[PET-OMat-S (machine-learned potential)] LiTaIrAl (F-43m), neutral Ta vacancy, 32-atom cell, from the pure elements: defect formation energy = 2.02 eV
[HSE06] trigonal Sr3Mg2Au4Ga2 (P-3m1, No. 164), neutral vacant Sr site (12-fold site), 33-atom cell, μi = μi(pure element) (remark: doubtful: it includes the strain energy of another functional's geometry): defect formation energy = 2.98 eV
[r²SCAN+SOC] Sr3Ag8In3 (C2/m), neutral In vacancy (next to 4 Ag and 4 In), 28-atom cell, from the pure elements (remark: doubtful: it includes the strain energy of another functional's geometry): defect formation energy = 0.99 eV
[SevenNet-l3i5 (machine-learned potential)] Hf5ZrN5 (C2/m), neutral Hf vacancy (site 1 of 3), 44-atom cell, from the pure elements: defect formation energy = 2.42 eV
[SevenNet-l3i5 (machine-learned potential)] monoclinic Bi3SbSe3Te3 (Cm, No. 8), neutral Sb-on-Bi antisite defect (site 1 of 3), 30-atom cell, μi = μi(pure element) (remark: doubtful: it includes the strain energy of another functional's geometry): defect formation energy = 0.22 eV
[r²SCAN+rVV10] monoclinic SrPb2O2Cl2 (C2/m, No. 12), neutral vacant Pb site, 28-atom cell, μi = μi(pure element): defect formation energy = 4.69 eV
[MACE-MPA-0 (machine-learned potential)] CdZn5SSe5 (Cm), neutral Se vacancy (site 2 of 5), 36-atom cell, from the pure elements: defect formation energy = 2.85 eV
[GGA-PBEsol] rhombohedral SrRhZnIn (R3m, No. 160), neutral In-on-Zn antisite defect, 32-atom cell, μi = μi(pure element): defect formation energy = -0.08 eV
[MS0] triclinic Sb2STe2 (P-1, No. 2), neutral S-on-Sb antisite defect (next to 2 S and 4 Te), 30-atom cell, μi = μi(pure element) (remark: doubtful: it includes the strain energy of another functional's geometry): defect formation energy = 1.13 eV
[GGA-PBEsol] NbCrNi14 (P4/mmm), neutral Nb-on-Ni antisite (site 5 of 5), 32-atom cell, from the pure elements: defect formation energy = -0.26 eV
[MACE-MPA-0+D3(BJ) (machine-learned potential)] orthorhombic Na3NbS2Se2 (Fmm2, No. 42), neutral Se-on-Nb antisite defect, 32-atom cell, μi = μi(pure element): defect formation energy = 3.55 eV
[HSE06] monoclinic CdHg4As2I4 (P2_1, No. 4), neutral vacant As site (site 1 of 2), 44-atom cell, μi = μi(pure element) (remark: doubtful: it includes the strain energy of another functional's geometry): defect formation energy = 2.18 eV